Mg2In5Ga (P4/mmm) was studied in DFT-PBE, where its shear modulus equals 7 GPa and its Young's modulus equals 20 GPa.
NaAgS (Fddd) was studied in DFT-PBE, where its shear modulus equals 9 GPa and its Young's modulus equals 26 GPa.
Within r2SCAN+U, Mn3Al8O18 (P-1) is found to have a shear modulus of 134 GPa and a Young's modulus of 336 GPa.
Within DFT-r2SCAN, RuOs8Pd (P3m1) (no spin) is found to have a shear modulus of 209 GPa and a Young's modulus of 530 GPa.
HfTi$_{2}$ (P6/mmm, no. 191) was studied in DFT-r2SCAN, where its shear modulus equals 70 GPa and its Young's modulus equals 176 GPa.
caesium magnesium bromide (Pm-3m, no. 221) was studied in r2SCAN+rVV10, where its shear modulus equals 19.3 GPa and its Young's modulus equals 48 GPa.
Within DFT-r2SCAN, LaIrGa (Pnma, no. 62) is found to have a shear modulus of 20 GPa and a Young's modulus of 57 GPa.
tantalum dioxide chloride (Pnma, no. 62) was studied in r2SCAN+rVV10, where its shear modulus equals 28 GPa and its Young's modulus equals 70 GPa.
K$_{2}$Zn$_{3}$(SeO$_{3}$)$_{4}$ (C2/c, no. 15) was studied in r2SCAN+rVV10, where its shear modulus equals 13 GPa and its Young's modulus equals 36 GPa.
Within DFT-r2SCAN, LiAlO2 (P41212) is found to have a shear modulus of 54.7 GPa and a Young's modulus of 139 GPa.
Within DFT-r2SCAN, HfPt$_{3}$ (P6$_{3}$/mmc, no. 194) is found to have a shear modulus of 100.7 GPa and a Young's modulus of 266 GPa.
Within DFT-r2SCAN, LuSnGe (Cmcm) is found to have a shear modulus of 47.2 GPa and a Young's modulus of 117 GPa.
WIrBeB$_{3}$ (Pmc2$_{1}$, no. 26) was studied in DFT-r2SCAN, where its shear modulus equals 188.8 GPa and its Young's modulus equals 459 GPa.
Bi$_{2}$CdSe$_{4}$ (C2/m, no. 12) was studied in r2SCAN+rVV10, where its shear modulus equals 15.6 GPa and its Young's modulus equals 41 GPa.
Li$_{6}$BeMoO$_{6}$F$_{2}$ (Fm-3m, no. 225) was studied in DFT-r2SCAN, where its shear modulus equals 48 GPa and its Young's modulus equals 130 GPa.
Within DFT-r2SCAN, V$_{2}$ReIr (Fm-3m, no. 225) (non-spin-polarized) is found to have a shear modulus of 114 GPa and a Young's modulus of 302 GPa.